{"compound": "CuTe₅Y₆", "space_group": "C2/m, No. 12", "method": "r²SCAN+rVV10", "resistivity times mean free path along worst axis [×10⁻¹⁶ Ω m²]": 47.2}
{"compound": "AgCeSb₂", "space_group": "P4/nmm, No. 129", "system": "Sb-121 Moessbauer spectrometry", "method": "r²SCAN+rVV10", "mean isomer shift against InSb [mm/s]": -0.04}
{"compound": "S₁₁Y₈", "space_group": "Cmcm, No. 63", "method": "r²SCAN", "nearest neighbours (Y–S) [Å]": 2.69}
{"compound": "PrCu2Sn2", "space_group": "P4/nmm", "method": "r²SCAN", "states at Fermi level with spin-orbit coupling [per eV per atom]": 0.33}
{"compound": "Rb2BaMo2O8", "space_group": "R-3m", "method": "r²SCAN shifted to the HSE06 gap", "onset of direct absorption at 1 per μm [eV]": 6.16, "calculated onset above band gap [eV]": 0.13, "onset of direct absorption at 10 per μm [eV]": 6.21, "direct absorption at 589 nm [per μm]": 0.00, "efficiency of an ideal solar cell 0.5 μm thick by direct absorption [%]": 0.0}
{"compound": "Ba₄Ni", "space_group": "Pm3̄m, No. 221", "method": "r²SCAN", "formation energy [eV/atom]": 0.1}
{"compound": "NbCo2Ir", "space_group": "Cmcm", "method": "r²SCAN", "plasma frequency [eV]": 3.32, "rms Fermi velocity [×10⁵ m/s]": 3.32, "resistivity times mean free path [×10⁻¹⁶ Ω m²]": 16.0, "lowest plasma frequency [eV]": 2.81, "highest plasma frequency [eV]": 3.63, "resistivity times mean free path along best axis [×10⁻¹⁶ Ω m²]": 13.3}
{"compound": "AgAu₂Ca₂Zn", "space_group": "Ibam, No. 72", "method": "r²SCAN", "unscreened plasma energy of free electrons [eV]": 4.48, "least unscreened plasma energy over polarisations [eV]": 3.10, "lowest plasmon [eV]": 7.85, "plasmonic quality −ε1/ε2 at 633 nm": 0.64, "sunlight absorbed by an opaque piece [%]": 33, "daylight through a 10 nm film [%]": 30}
{"compound": "CoZn₆", "space_group": "Fm3̄m, No. 225", "method": "r²SCAN", "magnetisation [T]": 0.13, "spin polarisation at Fermi level [%]": -10}
{"compound": "ordered YGe₀.₂₅Si₀.₇₅", "space_group": "Pmm2, No. 25", "method": "r²SCAN", "shear modulus [GPa]": 68.1, "Young's modulus [GPa]": 164, "Poisson ratio": 0.20, "density [g/cm³]": 4.84, "hydrostatic bulk modulus [GPa]": 91.4, "universal anisotropy index": 0.43}
{"compound": "AgMgSr₂", "space_group": "P4/mmm, No. 123", "method": "r²SCAN", "unscreened plasma energy of free electrons [eV]": 4.68, "least unscreened plasma energy over polarisations [eV]": 4.48, "lowest plasmon [eV]": 7.00, "plasmonic quality −ε1/ε2 at 633 nm": 0.02, "sunlight absorbed by an opaque piece [%]": 35, "daylight through a 10 nm film [%]": 38}
{"compound": "HfLiNaO₃", "space_group": "C2/c, No. 15", "method": "r²SCAN", "cohesive energy with spin-orbit coupling [eV/atom]": 5.77}
{"compound": "FePd9Au2", "space_group": "P4/mmm", "method": "r²SCAN", "sizes of spin moments (with spin-orbit coupling, Fe) [μB]": 3.60}
{"compound": "CsZnCrCl6", "space_group": "P312", "method": "HSE06", "sizes of the largest moments within atomic spheres (Cr) [μB]": 2.77}
{"compound": "BaO₃Te", "space_group": "P2₁/m, No. 11", "method": "r²SCAN", "hole mass (along a) [m_e]": 0.64, "hole mass (along b) [m_e]": 6.0, "hole mass (normal to the ab plane) [m_e]": 11}
{"compound": "IrLiMnO₆", "space_group": "C2, No. 5", "method": "r²SCAN shifted to the HSE06 gap", "refractive index at long wavelengths": 4.35, "electronic permittivity": 18.9, "refractive index at 589 nm": 2.56, "birefringence at long wavelengths": 1.916, "birefringence at 589 nm": 0.084, "onset of direct absorption at 1 per μm [eV]": 0.84}